DFT results

With r²SCAN+D3(BJ), we obtain for P substituting for Se (next to 3 Cd and 1 Mg) in MgCd5S2Se4 (R3) (1 in 8) a net spin magnetization integrated over the cell of 1 Bohr magnetons and a largest local magnetic moment (spin contribution) of 0.425 Bohr magnetons.